Calculated properties

| Formula | Space group | Case | Functional | Remark | Result | experiment |
|---|---|---|---|---|---|---|
| AgNCO | P21/m | Ni substituting for Ag, 1 in 8 | rev-vdW-DF2 | - | lattice constant a 3.990 Å; lattice constant b 5.669 Å; lattice constant c 5.539 Å; mean distance from the doped site to its 2 nearest neighbours 1.915 Å; change in volume per atom -2.874 % | - |
| MgRhNiIn | F-43m | neutral Mg vacancy, 32-atom cell | PBEsol | - | density of states within about 0.4 eV of the Fermi level 0.436 states/eV per atom | - |
| trigonal Se | P3121 | Ge substituting for Se, 11.1% Ge | TASK | - | computed widest gap near the Fermi level 0.415 eV; computed gap between filled and empty levels 0.000 eV | undoped Se (hexagonal, P3121): band gap = 1.74 eV (300 K, direct) |
| Cu-Ni-Ag-Al compound Cu₄NiAgAl₆ | I4/mmm, #139 | - | PET-OMat-S (machine-learned potential) | - | highest zone-centre vibration of the computed cell 319.1 cm⁻¹ | - |
| Sc-Sn-Bi compound Sc₄SnBi | Imma, #74 | - | r2SCAN | - | formation energy -0.68 eV/atom | - |
| beta-MoB₂ | - | sodium-on-molybdenum substitution, 1 in 8 | r2SCAN | - | lattice constant a 3.015 Å; lattice constant c 21.09 Å; mean distance from the doped site to its 10 nearest neighbours 2.387 Å; change in volume per atom 1.151 % | - |
| Mg-Ga compound Mg₈Ga | I4/mmm, #139 | cadmium-on-gallium substitution, 1 in 8 | HSE06 | - | substitution energy 0.11 eV | - |
| Y₅ScSb₆ (yttrium scandium antimonide) | C2/m, #12 | tellurium-on-antimony substitution (site 2 of 2), 1 in 18 | r2SCAN | - | substitution energy -0.79 eV | - |
| ordered Zn₀.₅Cd₀.₅Sn₃Te₄ | I4/mmm, #139 | - | PET-MAD-S 1.6 (machine-learned potential) | - | bulk modulus 40 GPa | - |
| Co-Fe compound Co₂Fe | I4/mcm, #140 | (101)-oriented surface, 6.8 Å film | TASK | - | density of states within about 0.2 eV of the Fermi level 0.794 states/eV per atom; spin polarisation near the Fermi level -67.13 %; largest spin moment on one atom 3.174 μB | - |
| AlBN₂ | P-4m2, #115 | neutral boron vacancy, 32-atom cell, from the pure elements | r2SCAN | doubtful: the cell, or its vacuum, may be too small for this result | formation energy 6.66 eV | - |
| Ba₂Ca₂SbBiS | I4mm, #107 | - | mBEEF | doubtful: it includes the strain energy of another functional's geometry | formation energy -1.48 eV/atom | - |
| CdO (cadmium oxide) | Fm-3m, #225 | arsenic-on-oxygen substitution, 12.5% As | mBEEF | - | density of states within about 0.4 eV of the Fermi level 0.280 states/eV per atom | - |
| Sc₂Zn₃Si (scandium zinc silicide) | Fmmm, #69 | - | r2SCAN | - | density of states within about 0.4 eV of the Fermi level 0.519 states/eV per atom | - |
| fergusonite NbYO₄ | - | cadmium-on-niobium substitution, 1 in 4 | r2SCAN | - | net spin moment of the cell 3 μB; largest spin moment on one atom 0.522 μB | - |
| ordered CaSi₀.₅Ge₀.₅O₃ | Fm-3m, #225 | - | PBEsol | - | transverse speed of sound in a polycrystal 5.483 km/s; elastic Debye temperature 846.0 K | - |
| rutile VO₂ | - | (101)-oriented surface, 9.5 Å film | r2SCAN | - | work function 5.14 eV | VO2 (P21/c): work function = 4.81 eV |
| Ni-Au-Sn compound Ni₄Au₂Sn₇ | - | (001)-oriented film, about 8 Å thick (on the ordered crystal's own axes), with Pb for the outermost Sn | OFR2 | - | work function 4.38 eV | - |
| Ni₂Ge (nickel germanide) | P6₃/mmc, #194 | antimony-on-germanium substitution, 1 in 12 | HSE06 | - | density of states within about 0.4 eV of the Fermi level 0.394 states/eV per atom | - |
| Zr-In-Al compound ZrIn₂Al | I4/mmm, #139 | (100)-oriented surface, 10.3 Å film | LDA | doubtful: it includes the strain energy of another functional's geometry | surface energy 1.60 J/m2 | - |
| SrMnSi | P4/nmm | - | PBEsol | - | magnetic moment 0.65 μB/atom | - |
| HfZr2TiN4 | P3m1 | - | rMS-RPBEl | - | density of states within about 0.4 eV of the Fermi level 0.283 states/eV per atom | - |
| Mn₃Co₈Si₅ (manganese cobalt silicide) | Pm-3m, #221 | neutral cobalt-on-silicon antisite defect (site 1 of 3), 32-atom cell | r2SCAN | - | density of states within about 0.4 eV of the Fermi level 0.305 states/eV per atom; spin polarisation near the Fermi level 27.18 %; net spin moment of the cell 38.98 μB; largest spin moment on one atom 3.305 μB | - |
| La-Pd-In compound La₂Pd₂In | P4/mbm, #127 | (100)-oriented surface, 3.9 Å film | r2SCAN | doubtful | density of states within about 0.2 eV of the Fermi level 0.813 states/eV per atom | - |